| crystal | space group | case | functional | remark | result |
|---|---|---|---|---|---|
| titanium monosilicide (TiSi) | - | slab model of the (010) surface, about 8 Å thick, with Ta for the outermost Ti | LDA | - | electronic density of states near the Fermi level (within about 0.2 eV) 0.720 states/eV per atom |
| CeGa2 | P6/mmm | - | OFR2 | - | electronic density of states near the Fermi level (within about 0.2 eV) 1.494 states/eV per atom; average electron speed at the Fermi level 1.415 10⁵ m/s; spin polarization near the Fermi level 66.47 %; largest atomic spin magnetic moment 0.755 Bohr magnetons |
| Ni₂CoMo₂Si₄(101̄0) slab | P3̄m1 | 6.5 Å film | LDA | - | electronic density of states near the Fermi level (within about 0.2 eV) 0.715 states/eV per atom |
| MoTa(110) slab | P4mm | 6.8 Å film | HSE06 | - | electronic density of states near the Fermi level (within about 0.2 eV) 0.885 states/eV per atom |
| Zn₄Pd₂Pt₃(101̄1) slab | P3̄m1 | 10.1 Å film | HSE06 | - | electronic density of states near the Fermi level (within about 0.2 eV) 0.255 states/eV per atom |
| AlNi₂Pt₆ | - | slab model of the (001) surface, about 8 Å thick (on the ordered crystal's own axes) | PBEsol+SOC | - | electronic density of states near the Fermi level (within about 0.2 eV) 1.306 states/eV per atom; largest atomic spin magnetic moment 0.001 Bohr magnetons |
| BiSnAu₂In | C2/m | - | r²SCAN | - | electronic density of states near the Fermi level (within about 0.2 eV) 0.396 states/eV per atom |
| In₄Rh(001) slab | P4/mmm | 12.0 Å film | TASK | doubtful | electronic density of states near the Fermi level (within about 0.2 eV) 0.396 states/eV per atom |
| Ga₄Pd₂RhBa(112̄0) slab | R3̄m | 8.5 Å film | HSE06 | - | electronic density of states near the Fermi level (within about 0.2 eV) 0.336 states/eV per atom |
| Ga₄Rh₅Ti | P4/mmm | - | r²SCAN | - | electronic density of states near the Fermi level (within about 0.2 eV) 0.385 states/eV per atom |
| MnMoTa₂(110) slab | P4/mmm | 6.6 Å film | PBEsol | - | electronic density of states near the Fermi level (within about 0.2 eV) 1.074 states/eV per atom; largest atomic spin magnetic moment 1.198 Bohr magnetons |
| Ag₂Nb₃(110) slab | I4/mmm | 4.7 Å film | HISS | - | electronic density of states near the Fermi level (within about 0.2 eV) 0.621 states/eV per atom |
| Pd₃Mg₂Sb(112̄0) slab | P3̄m1 | 6.8 Å film | r2SCAN+D3(BJ) | - | electronic density of states near the Fermi level (within about 0.2 eV) 0.492 states/eV per atom |
| GaPdY₂(110) slab | P4/mmm | 4.9 Å film | HSE06 | doubtful | electronic density of states near the Fermi level (within about 0.2 eV) 0.923 states/eV per atom |
| tin monoarsenide (SnAs) | R3m | - | rMS-RPBEl | - | electronic density of states near the Fermi level (within about 0.2 eV) 0.052 states/eV per atom |
| HfSrSb₂ | R3̄m | - | PBEsol | - | electronic density of states near the Fermi level (within about 0.2 eV) 0.229 states/eV per atom; average electron speed at the Fermi level 6.305 10⁵ m/s |
| Co₄Mn(101) slab | I4/m | 8.7 Å film | optPBE-vdW | - | electronic density of states near the Fermi level (within about 0.2 eV) 1.375 states/eV per atom; spin polarization near the Fermi level -43.44 %; largest atomic spin magnetic moment 3.163 Bohr magnetons |
| CrTi₂Zr₂N₅(110) slab | I4mm | 4.4 Å film | r²SCAN | not the ground state | electronic density of states near the Fermi level (within about 0.2 eV) 0.414 states/eV per atom; spin polarization near the Fermi level -6.14 %; largest atomic spin magnetic moment 2.834 Bohr magnetons |
| Ni₅Si₂(110) slab | Cccm | 10.0 Å film | HSE06 | - | electronic density of states near the Fermi level (within about 0.2 eV) 0.426 states/eV per atom |
| MoTa₇ | - | slab model of the (100) surface, about 9 Å thick ({110} on the underlying cubic axes) | SG4 | - | electronic density of states near the Fermi level (within about 0.2 eV) 1.106 states/eV per atom |
| In₂Hf₆N | P3̄m1 | - | PBEsol | - | electronic density of states near the Fermi level (within about 0.2 eV) 0.992 states/eV per atom |
| CuNi(001) slab | C2/m | 4.2 Å film | r²SCAN | - | electronic density of states near the Fermi level (within about 0.2 eV) 0.896 states/eV per atom; largest atomic spin magnetic moment 0.587 Bohr magnetons |
| Ni₄LaSi₂(101) slab | I4/mcm | 12.8 Å film | HSE06 | - | electronic density of states near the Fermi level (within about 0.2 eV) 0.443 states/eV per atom |
| PtFe₃(100) slab | I4/mmm | 7.3 Å film | r²SCAN | - | electronic density of states near the Fermi level (within about 0.2 eV) 0.777 states/eV per atom; spin polarization near the Fermi level -62.09 %; largest atomic spin magnetic moment 3.287 Bohr magnetons |